interstitial H in amorphous In-Ga-Zn oxide (In:Ga:Zn = 1:1:2), 162-atom sample no. 1; HSE06 + transition-state theory with r2SCAN prefactors (remark: a learned potential made the glass; the activation energy is too high, to judge by measurements); lg(D<sub>0</sub> / cm² s⁻¹), charge state +1, Arrhenius fit over 100–400 °C: -1.4
interstitial H in amorphous InGaZnO4 of low density (5.24 g/cm³), 168-atom sample no. 2; DD-PBE0 + transition-state theory with r2SCAN prefactors (remark: a learned potential made the glass; the activation energy is too high, to judge by measurements); lg(D<sub>0</sub> / cm² s⁻¹), charge state +1, Arrhenius fit over 100–400 °C: -2.4
H at an interstitial site in amorphous In-Ga-Zn oxide (In:Ga:Zn = 10:1:1 at. ratio), 177-atom sample no. 6; HSE06 + transition-state theory with r2SCAN prefactors (remark: a learned potential made the glass; the activation energy is too high, to judge by measurements); lg(D<sub>0</sub> / cm² s⁻¹), charge state +1, Arrhenius fit over 100–400 °C: -1.6
O-vacancy defect in a-In-Ga-Zn-O of metal composition In:Ga:Zn = 2:1:2 (atomic), 161-atom sample no. 7; HSE06 + transition-state theory with r2SCAN prefactors (remark: a learned potential made the glass; not checked against measurements); lg(D<sub>0</sub> / cm² s⁻¹), charge state +2, Arrhenius fit over 100–400 °C: -0.7
H at an interstitial site in amorphous In-Ga-Zn oxide (In:Ga:Zn = 1:3:6 at. ratio), 154-atom sample no. 6; HSE06 (relaxed in HSE06) + transition-state theory with r2SCAN prefactors (remark: a learned potential made the glass; the activation energy is too high, to judge by measurements); lg(D<sub>0</sub> / cm² s⁻¹), charge state +1, Arrhenius fit over 100–400 °C: -1.7
H at an interstitial site in amorphous In-Zn oxide (In:Zn = 1:3 at. ratio), 153-atom sample no. 4; r2SCAN + transition-state theory (remark: a learned potential made the glass; the activation energy is too high, to judge by measurements); lg(D<sub>0</sub> / cm² s⁻¹), charge state +1, Arrhenius fit over 100–400 °C: -1.3